1. gaseous GeH2F⁺, singlet, cation of: fluorogermyl radical: ωB97X-D3(BJ) central atom–ligand distance d(Ge–H) 1.515 Å, Ge–F distance 1.674 Å, minimum bond angle θ(F–Ge–H) 113 degrees, maximum F-Ge-H angle 114 degrees, θ(H–Ge–H) 133 degrees
2. gaseous GeH2Br2: PBE0-D3(BJ) r(Ge-H) between the central atom and the ligand 1.520 Å, r(Ge-Br) between the central atom and the ligand 2.291 Å, IAO atomic charge at the Ge center 0.63 e, Bader charge of the central Ge atom 1.52 e
3. gaseous GeH2(OMe2)⁺, doublet, cation of: (dimethyl ether)dihydridogermanium: ωB97X-D3(BJ) central atom–ligand distance d(Ge–H) 1.534 Å, Ge–O distance 1.930 Å, θ(H–Ge–H) 118 degrees, bond angle ∠(H–Ge–O) 99 degrees
4. the transition state in the aqueous cleavage of the Ge-H bond of GeH(SiH3)2-H (a cluster model of SiGe) by F⁻, 3 further explicit waters, etchant at 1 mol/L, direct path with no adduct; at this point: Ge-O forms, Ge-H breaks and H transfer: B3LYP-D4/C-PCM interatomic distance r(Ge-H) for the bond to the departing group 3.030 Å, imaginary frequency magnitude 131 cm⁻¹, interatomic distance r(Ge-O) for the developing bond 3.110 Å, entering group–reaction centre–leaving group angle 46 degrees
5. transition state in the aqueous oxidation of the Ge-H bond of GeH(SiH3)2-H (a cluster model of SiGe) by peracetic acid, 3 further explicit waters, etchant at 1 mol/L, one-step oxidation; at this point: Ge-O forms, H-O forms, Ge-H breaks, O-O breaks and 2 H transfers: B3LYP-D4/C-PCM interatomic distance r(Ge-H) for the bond to the departing group 1.638 Å, imaginary frequency magnitude 776 cm⁻¹, interatomic distance r(Ge-O) for the developing bond 3.015 Å, entering group–reaction centre–leaving group angle 5 degrees